{"compound": "Rb₂AgInCl₆ double perovskite", "space_group": "Fm-3m", "system": "(001)-plane biaxial strain: -1.5%", "method": "HSE06@PBE", "calculated band gap [eV]": 2.22}
{"compound": "HfSeTe", "system": "two-dimensional structure, +6% in-plane biaxial strain", "method": "hybrid DFT (HSE06)", "calculated band gap [eV]": 1.07}
{"compound": "RbCs4Cl3Br2", "space_group": "P4/mmm", "method": "DFT (r2SCAN)", "calculated band gap [eV]": 5.11}
{"compound": "β-tridymite SiO₂", "system": "ε = +1.6% along [0001], all other strain components zero", "method": "HSE06@PBE", "calculated band gap [eV]": 7.07, "lab value": "unstrained SiO2 (amorphous, fused silica): band gap = 8.9 eV"}
{"compound": "Sr₂TiSnO₆", "space_group": "I4/m", "method": "HSE03", "calculated band gap [eV]": 4.17}
{"compound": "MoWS₂Te₂", "system": "two-dimensional structure", "method": "DFT-LDA", "calculated band gap [eV]": 1.03}
{"compound": "WP", "space_group": "P-6m2", "system": "(0001)-plane biaxial strain: -3%", "method": "DFT (PBEsol)", "calculated band gap [eV]": 0.00, "lab value": "unstrained WP (B31, Pnma): band gap = 0 eV (a metal, no gap)"}
{"compound": "Nb", "space_group": "Im-3m", "system": "+2% equibiaxial strain in (001), other strain components zero", "method": "optB88-vdW", "calculated band gap [eV]": 0.00, "lab value": "unstrained Nb (Im-3m): band gap = 0 eV (a metal, no gap)"}